Computed values

| crystal | space group | system | theory | remark | result | experimental value |
|---|---|---|---|---|---|---|
| trigonal PdTe2 | P-3m1 | at 4 GPa | revPBE | - | density of states within about 0.2 eV of the Fermi level 0.475 states/eV per atom; mean Fermi velocity 6.897 10⁵ m/s | - |
| tetragonal Ag2CdSnO4 | P4mm | - | optB88-vdW | - | density of states within about 0.2 eV of the Fermi level 0.346 states/eV per atom | - |
| rhombohedral VNbC2 | R-3m | - | DFT-PBE | - | density of states within about 0.2 eV of the Fermi level 0.458 states/eV per atom; mean Fermi velocity 4.688 10⁵ m/s | - |
| γ-Ni | - | - | r²SCAN+rVV10 | - | density of states within about 0.2 eV of the Fermi level 1.260 states/eV per atom; mean Fermi velocity 3.468 10⁵ m/s; spin polarisation near the Fermi level -77.38 %; shear modulus (Hill average) 109.5 GPa; Young's modulus (Hill average) 282.8 GPa; elastic constant C11 318.2 GPa | shear modulus = 75 GPa (fcc), Young's modulus = 207 GPa, C11 = 261 GPa |
| tetragonal Sc2Ni2Sn | P4/mbm | ε_[001] = +1.5%, uniaxial | DFT (LDA) | - | density of states within about 0.2 eV of the Fermi level 0.702 states/eV per atom | - |
| CoPd2Si6 | Immm | - | optB86b-vdW | - | density of states within about 0.2 eV of the Fermi level 0.239 states/eV per atom | - |
| shandite-type Ni3Sn2S2 | - | at 5 GPa | DFT (LDA) | - | density of states within about 0.2 eV of the Fermi level 0.463 states/eV per atom | - |
| Li2AuGe | F-43m | - | DFT-PBE | - | density of states within about 0.2 eV of the Fermi level 0.255 states/eV per atom; mean Fermi velocity 9.765 10⁵ m/s | - |
| tetragonal Bi2Pd | - | - | r²SCAN+rVV10 | - | density of states within about 0.2 eV of the Fermi level 0.417 states/eV per atom; mean Fermi velocity 8.827 10⁵ m/s; shear modulus (Hill average) 16.45 GPa; Young's modulus (Hill average) 45.24 GPa; elastic constant C11 96.52 GPa; elastic constant C12 59.79 GPa | - |
| tetragonal ordered Ta0.5Nb0.5Ru | P4/mmm | - | DFT-PBEsol | - | density of states within about 0.2 eV of the Fermi level 0.874 states/eV per atom; shear modulus (Hill average) 89.62 GPa; Young's modulus (Hill average) 240.7 GPa; elastic constant C11 433.9 GPa; elastic constant C12 147.8 GPa; elastic constant C13 190.8 GPa | - |
| PtCu2 | P-3m1 | - | LAK | - | density of states within about 0.2 eV of the Fermi level 0.327 states/eV per atom | - |
| rhombohedral BiRuLa2O6 | R3 | - | DFT-PBE | - | density of states within about 0.2 eV of the Fermi level 0.502 states/eV per atom; spin polarisation near the Fermi level -98.93 %; largest spin moment on one atom 0.606 μB | - |
| hexagonal TiMoSe2Te2 | P-6m2 | -1.6% (0001) biaxial strain | vdW-DF | - | density of states within about 0.2 eV of the Fermi level 0.602 states/eV per atom | - |
| β′-AgZn | - | - | DFT-r2SCAN | - | density of states within about 0.2 eV of the Fermi level 0.234 states/eV per atom; mean Fermi velocity 14.70 10⁵ m/s | - |
| CoTe | P63/mmc | - | LAK | - | density of states within about 0.2 eV of the Fermi level 0.608 states/eV per atom; mean Fermi velocity 3.464 10⁵ m/s | - |
| trigonal Sn2Ge5C | P3m1 | - | DFT-r2SCAN | - | density of states within about 0.2 eV of the Fermi level 0.076 states/eV per atom | - |
| cubic YPb3 | Pm-3m | - | DFT-PBEsol | - | density of states within about 0.2 eV of the Fermi level 0.587 states/eV per atom; mean Fermi velocity 6.534 10⁵ m/s | - |
| tetragonal LiGaZr2O6 | P4/mmm | - | DFT-PBEsol | - | density of states within about 0.2 eV of the Fermi level 0.605 states/eV per atom | - |
| VSe2 | - | atomically thin sheet, +2.4% in-plane biaxial strain | DFT-PBEsol | not the ground state; doubtful | density of states within about 0.2 eV of the Fermi level 0.562 states/eV per atom | - |
| monoclinic Sn2LiAg3H4 | C2 | - | DFT-r2SCAN | - | density of states within about 0.2 eV of the Fermi level 0.183 states/eV per atom | - |
| tetragonal MnFeNi6 | P4/mmm | - | DFT-PBEsol | - | density of states within about 0.2 eV of the Fermi level 0.732 states/eV per atom; spin polarisation near the Fermi level -30.08 %; largest spin moment on one atom 3.046 μB | - |
| tetragonal KIrMnAs2 | I-4m2 | - | DFT-PBE | - | density of states within about 0.2 eV of the Fermi level 0.350 states/eV per atom; spin polarisation near the Fermi level -20.26 %; largest spin moment on one atom 2.378 μB | - |
| monoclinic Ni3In2Bi2 | C2/m | +2.4% (010) biaxial strain | DFT-PBE | - | density of states within about 0.2 eV of the Fermi level 0.477 states/eV per atom | - |
| L12 Pt3Cd | - | constrained to the Pt3Zn lattice | DFT-PBEsol | - | density of states within about 0.2 eV of the Fermi level 0.872 states/eV per atom | - |